DFT results

monoclinic Cu2Ca4S3O3 (C2, monoclinic)
functional: SOGGA
remark: doubtful: it includes the strain energy of another functional's geometry
energy of mixing from Ca2CuO3 and Ca2CuS3 in the Immm structure: 87.29 meV/atom